Simulation summary

We ran HISS on an O vacancy near the interface of SiO2 on Si3N4 (model 2) (z = 4.2 Å into a-SiO2 (z = 0 at interface 1), bonding neighbors: 2 Si) (remark: one site in one model; shallow levels aren't counted) and found that its stable charge state across the a-Si3N4 band gap is 0.00 e.